Computed values

YZr5In6 (Immm) by PBEsol -> softest optical mode frequency at q = 0 (negative if unstable) 59.79 1/cm
InGaSe2 (C2/m) by MACE-MPA-0+D3(BJ) (machine-learned potential) -> volume 27.7 A^3/atom
Mn2CoIn (F-43m), neutral Mn vacancy (next to 4 Co and 4 Mn), 32-atom cell, from the pure elements by PET-OMat-S (machine-learned potential) -> defect formation enthalpy ΔHf 1.45 eV
V6WSi (Pm-3), Vac_V^{0}, supercell size: 32 atoms, reference: pure elements by r2SCAN -> defect formation enthalpy ΔHf 3.08 eV
FeRh2Al8 (001) (Immm), 10.7 Å thick film by MACE-MPA-0 (machine-learned potential) (remark: not the ground state) -> γ_surf 1.46 J/m2
K3NiO2 (P41212), Ni_i^{0}, supercell size: 24 atoms by r2SCAN+rVV10 -> theoretical largest Eg near the Fermi energy 0.412 eV, theoretical gap between the highest occupied and lowest unoccupied levels 0.311 eV
alpha-BaZrP2O8, V_O^{0} (site 1 of 3), supercell size: 36 atoms by HSE06 -> theoretical largest Eg near the Fermi energy 4.604 eV, theoretical gap between the highest occupied and lowest unoccupied levels 4.604 eV
Sc3ZrGe2C2 (P3m1), Ti_Zr, on 1 of 4 sublattice sites by HSE06 -> density of states N(E) averaged over approximately EF ± 0.4 eV 0.217 states/eV per atom